Compound & Symmetry & Case & Functional & Remark & Principal ⁵⁵Mn hyperfine value (smallest in size) [MHz] & Principal ⁵⁵Mn hyperfine value (middle in size) [MHz] & Principal ⁵⁵Mn hyperfine value (largest in size) [MHz] & Core-polarization part of the isotropic ⁵⁵Mn hyperfine coupling [MHz] \\
\hline
zincblende InP & No. 216 & Mn$_{In}$ defect, charge -1, spin 5/2, about Td symmetry, nucleus: Mn with 4 P at 2.48 Å, part of the defect and with the most spin & HSE06 & transition-metal guests' couplings missed their lab check; the orbital term is left out, and may be large & -78.5 & -78.5 & -78.5 & -226 \\